Q: What does r²SCAN give for an O atom (bonded to 1 Ga and 3 Zn; 2.73 Å from the defect) at an O vacancy holding two H (charge 0; as two H on metals; the missing O was bonded to 1 In, 1 Ga and 1 Zn; nearest metals Zn at 2.6 Å, In at 2.6 Å, Ga at 2.7 Å, Zn at 2.9 Å and Zn at 3.2 Å) in underdense amorphous InGaZnO4 of density 5.53 g/cm³ (remark: such values missed their lab check; a learned potential made the glass)?
A: The ¹⁷O quadrupole coupling constant (C_Q) is -1.98 MHz and the EFG asymmetry parameter η is 0.46.